First-principles data

DFT (r2SCAN) gives HfGeO$_4$ (P$\bar{4}$m2) an effective mass of electrons of 0.29 m_0.
DFT-PBE predicts that YCrO3 (Pnma) (remark: not the ground state; doubtful) has an effective mass of electrons of 2.35 m_0.
DFT-PBEsol predicts that GeTi$_2$O$_6$ (C2) (remark: doubtful) has an effective mass of electrons of 1.85 m_0.
WC gives cotunnite-type CaH$_2$ (-1.6% isotropic strain within the (010) plane) (remark: doubtful: the result may have an error that comes from the set-up or the analysis) an effective mass of electrons of 0.72 m_0.
WC predicts that rhombohedral AlF$_3$ (6 GPa) has an effective mass of electrons of 0.55 m_0.
rev-vdW-DF2 predicts that bismuth iron aluminum oxide (Bi$_2$FeAlO$_6$) (Pmm2) (+1% isotropic strain within the (001) plane) (remark: not the ground state; doubtful) has an effective mass of electrons of 2.25 m_0.
DFT (LDA) predicts that SnSi$_2$C$_3$ (I$\bar{4}$m2) (+1.2% isotropic strain within the (001) plane) has an effective mass of electrons of 0.28 m_0.
r2SCAN+D3(BJ) predicts that K$_2$SrH$_2$Br$_2$ (P4/mmm) has an effective mass of electrons of 0.75 m_0.
r2SCAN+D3(BJ)-ATM gives InOH (Fddd) (at the lattice parameters of InOF) an effective mass of electrons of 0.52 m_0.
DFT-PBE predicts that Pb3ZrTi2O9 (Pm) (remark: doubtful) has an effective mass of electrons of 0.96 m_0.
DFT-PBEsol predicts that scandium yttrium aluminum nitride (Sc$_3$YAl$_2$N$_6$) (Cm) has an effective mass of electrons of 0.66 m_0.
WC predicts that hafnium titanium oxide (HfTi$_3$O$_8$) (C2/m) (+1.5% strain along [001], no Poisson relaxation) (remark: doubtful) has an effective mass of electrons of 0.93 m_0.
DFT-PBEsol predicts that scandium barium niobium oxide (ScBa$_2$NbO$_6$) (P4/mmm) (+4.5% isotropic strain within the (001) plane) (remark: doubtful) has an effective mass of electrons of 0.47 m_0.
DFT (LDA) gives Li2S (Fm-3m) (on the lattice of Li2Se) an effective mass of electrons of 0.43 m_0.
DFT (LDA) predicts that indium gallium aluminum nitride (In$_2$Ga$_2$AlN$_5$) (Imm2) ((001) in-plane biaxial strain of +2%, no out-of-plane cell relaxation) has an effective mass of electrons of 0.10 m_0.
DFT-PBE gives zinc hafnium oxide (ZnHfO$_3$) (R3c) an effective mass of electrons of 0.40 m_0.